Simulation summary

ScInCrF6 (C2) was studied in r2SCAN+rVV10, where its largest spin moment on one atom equals 3.308 μB. A (100)-oriented surface of Au5MgSr (I-4m2) (3.6 Å thick layer) was studied in PET-OMAD-S (machine-learned potential), where its surface energy equals 1.1 J/m2.